{"formula": "As₄SeS", "sg": "P-3m1", "xc": "r²SCAN+rVV10", "formation energy per atom [eV per atom]": -0.03}
{"formula": "Ge2Sn2Se3Te", "sg": "P4mm", "xc": "DFT (r2SCAN)", "formation energy per atom [eV per atom]": -0.23}
{"formula": "Pb₃SeSI₂", "sg": "Cm", "xc": "hybrid DFT (HSE06)", "formation energy per atom [eV per atom]": -0.67}
{"formula": "yttrium iron germanide (YFeGe₂)", "sg": "Cmcm", "xc": "MACE-MPA-0 (machine-learned potential)", "formation energy per atom [eV per atom]": -0.48}